Task: estimate the LAK + Boltzmann transport with a constant mean free path result for ZrIrSi (Pnma, No. 62) (geometry optimized at the r²SCAN level, axis convention b < a < c) (remark: not checked against measurements).
Answer: transverse ordinary magnetoresistance Δρ/ρ0 (three-axis mean, B × mean free path = 100 T·nm) 1.1 %, transverse ordinary magnetoresistance Δρ/ρ0 (three-axis mean, B × mean free path = 1000 T·nm) 34 %, three-axis-averaged longitudinal orbital magnetoresistance at Bλ = 100 T·nm 0.76 % and three-axis-averaged longitudinal orbital magnetoresistance at Bλ = 1000 T·nm 19 %

Q: What does PBEsol + Boltzmann transport with a constant mean free path give for LuNiAl (P-62m, No. 189) (r2SCAN lattice parameters and atomic positions) (remark: not checked against measurements)?
A: The transverse ordinary magnetoresistance Δρ/ρ0 (three-axis mean, B × mean free path = 100 T·nm) is 2.5 %, the transverse ordinary magnetoresistance Δρ/ρ0 (three-axis mean, B × mean free path = 1000 T·nm) is 55 %, the three-axis-averaged longitudinal orbital magnetoresistance at Bλ = 100 T·nm is 1.4 % and the three-axis-averaged longitudinal orbital magnetoresistance at Bλ = 1000 T·nm is 25 %.

Q: What does HSE06 + Boltzmann transport with a constant mean free path give for YNiAl2 (Cmcm, No. 63) (crystal structure from r2SCAN, cell edges a, c, b in order of increasing length) (remark: not checked against measurements)?
A: The transverse ordinary magnetoresistance Δρ/ρ0 (three-axis mean, B × mean free path = 100 T·nm) is 0.90 %, the transverse ordinary magnetoresistance Δρ/ρ0 (three-axis mean, B × mean free path = 1000 T·nm) is 22 %, the three-axis-averaged longitudinal orbital magnetoresistance at Bλ = 100 T·nm is 0.32 % and the three-axis-averaged longitudinal orbital magnetoresistance at Bλ = 1000 T·nm is 7.4 %.

Q: What does HSE06 + Boltzmann transport with a constant mean free path give for B2 LuAu (Pm-3m) (r2SCAN structure) (remark: not checked against measurements)?
A: The transverse ordinary magnetoresistance Δρ/ρ0 (three-axis mean, B × mean free path = 100 T·nm) is 0.88 %, the transverse ordinary magnetoresistance Δρ/ρ0 (three-axis mean, B × mean free path = 1000 T·nm) is 22 %, the three-axis-averaged longitudinal orbital magnetoresistance at Bλ = 100 T·nm is 0.25 % and the three-axis-averaged longitudinal orbital magnetoresistance at Bλ = 1000 T·nm is 5.9 %.

Q: What does LAK + Boltzmann transport with a constant mean free path give for LiMgPdSn (F-43m, No. 216) (r2SCAN lattice parameters and atomic positions) (remark: not checked against measurements)?
A: The transverse ordinary magnetoresistance Δρ/ρ0 (three-axis mean, B × mean free path = 100 T·nm) is 0.58 %, the transverse ordinary magnetoresistance Δρ/ρ0 (three-axis mean, B × mean free path = 1000 T·nm) is 20 %, the three-axis-averaged longitudinal orbital magnetoresistance at Bλ = 100 T·nm is 0.46 % and the three-axis-averaged longitudinal orbital magnetoresistance at Bλ = 1000 T·nm is 17 %.

Task: estimate the HSE06 + Boltzmann transport with a constant mean free path result for D8m W5Si3 (r2SCAN lattice parameters and atomic positions) (remark: not checked against measurements).
Answer: transverse ordinary magnetoresistance Δρ/ρ0 (three-axis mean, B × mean free path = 100 T·nm) 1.8 %, transverse ordinary magnetoresistance Δρ/ρ0 (three-axis mean, B × mean free path = 1000 T·nm) 49 %, three-axis-averaged longitudinal orbital magnetoresistance at Bλ = 100 T·nm 0.65 % and three-axis-averaged longitudinal orbital magnetoresistance at Bλ = 1000 T·nm 11 %

Q: What does PBEsol + Boltzmann transport with a constant mean free path give for V2H (I4_1/amd, No. 141) (r2SCAN lattice parameters and atomic positions) (remark: not checked against measurements)?
A: The transverse ordinary magnetoresistance Δρ/ρ0 (three-axis mean, B × mean free path = 100 T·nm) is 1.8 %, the transverse ordinary magnetoresistance Δρ/ρ0 (three-axis mean, B × mean free path = 1000 T·nm) is 37 %, the three-axis-averaged longitudinal orbital magnetoresistance at Bλ = 100 T·nm is 0.85 % and the three-axis-averaged longitudinal orbital magnetoresistance at Bλ = 1000 T·nm is 13 %.

Task: estimate the LAK + Boltzmann transport with a constant mean free path result for TaOsTe4 (Pmn2_1, No. 31) (r2SCAN-relaxed structure, a < b < c) (remark: not checked against measurements; without dispersion, so weakly bound layers or chains may lie too far apart).
Answer: transverse ordinary magnetoresistance Δρ/ρ0 (three-axis mean, B × mean free path = 100 T·nm) 2.4 %, transverse ordinary magnetoresistance Δρ/ρ0 (three-axis mean, B × mean free path = 1000 T·nm) 100 %, three-axis-averaged longitudinal orbital magnetoresistance at Bλ = 100 T·nm 0.72 % and three-axis-averaged longitudinal orbital magnetoresistance at Bλ = 1000 T·nm 13 %

Q: What does r²SCAN + Boltzmann transport with a constant mean free path give for 6H-CaAlSi (r2SCAN lattice parameters and atomic positions) (remark: not checked against measurements)?
A: The transverse ordinary magnetoresistance Δρ/ρ0 (three-axis mean, B × mean free path = 100 T·nm) is 1.6 %, the transverse ordinary magnetoresistance Δρ/ρ0 (three-axis mean, B × mean free path = 1000 T·nm) is 58 %, the three-axis-averaged longitudinal orbital magnetoresistance at Bλ = 100 T·nm is 0.36 % and the three-axis-averaged longitudinal orbital magnetoresistance at Bλ = 1000 T·nm is 8.3 %.

Task: estimate the PBEsol + Boltzmann transport with a constant mean free path result for SrNiGe2 (Cmcm, No. 63) (r²SCAN geometry, c < a < b setting) (remark: not checked against measurements).
Answer: transverse ordinary magnetoresistance Δρ/ρ0 (three-axis mean, B × mean free path = 100 T·nm) 2.0 %, transverse ordinary magnetoresistance Δρ/ρ0 (three-axis mean, B × mean free path = 1000 T·nm) 56 %, three-axis-averaged longitudinal orbital magnetoresistance at Bλ = 100 T·nm 0.96 % and three-axis-averaged longitudinal orbital magnetoresistance at Bλ = 1000 T·nm 20 %

Q: What does PBEsol + Boltzmann transport with a constant mean free path give for Y2Ni2In (P4/mbm, No. 127) (r2SCAN lattice parameters and atomic positions) (remark: not checked against measurements)?
A: The transverse ordinary magnetoresistance Δρ/ρ0 (three-axis mean, B × mean free path = 100 T·nm) is 3.0 %, the transverse ordinary magnetoresistance Δρ/ρ0 (three-axis mean, B × mean free path = 1000 T·nm) is 65 %, the three-axis-averaged longitudinal orbital magnetoresistance at Bλ = 100 T·nm is 1.1 % and the three-axis-averaged longitudinal orbital magnetoresistance at Bλ = 1000 T·nm is 15 %.

Task: estimate the LAK + Boltzmann transport with a constant mean free path result for NaTl (P6_3/mmc, No. 194) (r2SCAN lattice parameters and atomic positions) (remark: not checked against measurements).
Answer: transverse ordinary magnetoresistance Δρ/ρ0 (three-axis mean, B × mean free path = 100 T·nm) 3.3 %, transverse ordinary magnetoresistance Δρ/ρ0 (three-axis mean, B × mean free path = 1000 T·nm) 96 %, three-axis-averaged longitudinal orbital magnetoresistance at Bλ = 100 T·nm 0.68 % and three-axis-averaged longitudinal orbital magnetoresistance at Bλ = 1000 T·nm 7.3 %

Task: estimate the LAK + Boltzmann transport with a constant mean free path result for Chevrel-phase Mo3S4 (r2SCAN lattice parameters and atomic positions) (remark: not checked against measurements).
Answer: transverse ordinary magnetoresistance Δρ/ρ0 (three-axis mean, B × mean free path = 100 T·nm) 2.1 %, transverse ordinary magnetoresistance Δρ/ρ0 (three-axis mean, B × mean free path = 1000 T·nm) 57 %, three-axis-averaged longitudinal orbital magnetoresistance at Bλ = 100 T·nm 1.0 % and three-axis-averaged longitudinal orbital magnetoresistance at Bλ = 1000 T·nm 25 %

Q: What does LAK + Boltzmann transport with a constant mean free path give for Lu3Ir3Ga8 (Immm) (r2SCAN structure, axes a < b < c) (remark: not checked against measurements)?
A: The transverse ordinary magnetoresistance Δρ/ρ0 (three-axis mean, B × mean free path = 100 T·nm) is 3.6 %, the transverse ordinary magnetoresistance Δρ/ρ0 (three-axis mean, B × mean free path = 1000 T·nm) is 91 %, the three-axis-averaged longitudinal orbital magnetoresistance at Bλ = 100 T·nm is 1.7 % and the three-axis-averaged longitudinal orbital magnetoresistance at Bλ = 1000 T·nm is 27 %.

Q: What does r²SCAN + Boltzmann transport with a constant mean free path give for Ni3AuSi6 (R-3m, No. 166) (r2SCAN lattice parameters and atomic positions) (remark: not checked against measurements)?
A: The transverse ordinary magnetoresistance Δρ/ρ0 (three-axis mean, B × mean free path = 100 T·nm) is 1.3 %, the transverse ordinary magnetoresistance Δρ/ρ0 (three-axis mean, B × mean free path = 1000 T·nm) is 49 %, the three-axis-averaged longitudinal orbital magnetoresistance at Bλ = 100 T·nm is 1.1 % and the three-axis-averaged longitudinal orbital magnetoresistance at Bλ = 1000 T·nm is 33 %.

Task: estimate the LAK + Boltzmann transport with a constant mean free path result for Cr5B3 (I4/mcm, No. 140) (r2SCAN lattice parameters and atomic positions) (remark: not checked against measurements).
Answer: transverse ordinary magnetoresistance Δρ/ρ0 (three-axis mean, B × mean free path = 100 T·nm) 4.2 %, transverse ordinary magnetoresistance Δρ/ρ0 (three-axis mean, B × mean free path = 1000 T·nm) 67 %, three-axis-averaged longitudinal orbital magnetoresistance at Bλ = 100 T·nm 2.1 % and three-axis-averaged longitudinal orbital magnetoresistance at Bλ = 1000 T·nm 26 %